First-principles data

Q: What does rev-vdW-DF2 give for the band of the bend of OH bonded to Si (mixed with the Si-O stretch of OH bonded to Si; motion of the slab's own bonds; one mode per cell) at the reacting site after the step O-H* + Si(nPr)Cl3 → O-Si(nPr)Cl2* + HCl on amorphous SiO2 with 4.1 OH per nm² (1.5 nm² cell) (remark: not checked against measurements; one small patch, and a learned potential made the glass; the product may have lower forms)?
A: The IR intensity per cell with the field normal to the surface is 2.4 km/mol.

Task: estimate the PBEsol result for the band of the skeletal bend at C bonded to four Si (mixed with the motion of the slab's own bonds; one mode per cell) at the reacting site after the step Si2H6(g) → Si2H5* + H* (at the two atoms of one dimer (bare Si and bare C)) on clean 2×1-reconstructed Si(001) surface (A$_{cell}$ = 2.4 nm²) (remark: not checked against measurements; the product may have lower forms).
Answer: IR intensity per cell with the field normal to the surface 0.0 km/mol